RhSi (Pnma, No. 62), Al-for-Rh substitution
functional: PBEsol
remark: not checked against measurements
relative formation energy of Al (most stable site = 0) under extreme Rh-rich conditions, at which a native defect forms at no energy cost: 4.82 eV
relative formation energy of Al (most stable site = 0) under extreme Si-rich conditions, at which a native defect forms at no energy cost: 0.00 eV
ΔE_f relative to the most stable Al site (midpoint chemical potentials): 1.81 eV

Si2Zr (Cmcm, No. 63), Al-for-Zr substitution
functional: RPBE
remark: not checked against measurements
relative formation energy of Al (most stable site = 0) under extreme Zr-rich conditions, at which a native defect forms at no energy cost: 4.23 eV
relative formation energy of Al (most stable site = 0) under extreme Si-rich conditions, at which a native defect forms at no energy cost: 0.00 eV
ΔE_f relative to the most stable Al site (midpoint chemical potentials): 2.02 eV

Ni2Si (Pnma, No. 62), Al-for-Si substitution
functional: RPBE
remark: not checked against measurements
relative formation energy of Al (most stable site = 0) under extreme Ni-rich conditions, at which a native defect forms at no energy cost: 0.00 eV
relative formation energy of Al (most stable site = 0) under extreme Si-rich conditions, at which a native defect forms at no energy cost: 0.80 eV
ΔE_f relative to the most stable Al site (midpoint chemical potentials): 0.00 eV

RuSi (Pm-3m), Al on Ru's site
functional: PBEsol
remark: not checked against measurements
relative formation energy of Al (most stable site = 0) under extreme Ru-rich conditions, at which a native defect forms at no energy cost: 3.82 eV
relative formation energy of Al (most stable site = 0) under extreme Si-rich conditions, at which a native defect forms at no energy cost: 0.71 eV
ΔE_f relative to the most stable Al site (midpoint chemical potentials): 2.27 eV

NiSi (Pnma, No. 62), Al-for-Si substitution
functional: PBEsol
remark: not checked against measurements
relative formation energy of Al (most stable site = 0) under extreme Ni-rich conditions, at which a native defect forms at no energy cost: 0.00 eV
relative formation energy of Al (most stable site = 0) under extreme Si-rich conditions, at which a native defect forms at no energy cost: 0.46 eV
ΔE_f relative to the most stable Al site (midpoint chemical potentials): 0.00 eV

Si2Ti (Cmcm, No. 63), Al-for-Si substitution, the 4c Si site whose nearest neighbor is Si at 2.51 Å
functional: PBEsol
remark: not checked against measurements
relative formation energy of Al (most stable site = 0) under extreme Ti-rich conditions, at which a native defect forms at no energy cost: 0.00 eV
relative formation energy of Al (most stable site = 0) under extreme Si-rich conditions, at which a native defect forms at no energy cost: 0.00 eV
ΔE_f relative to the most stable Al site (midpoint chemical potentials): 0.00 eV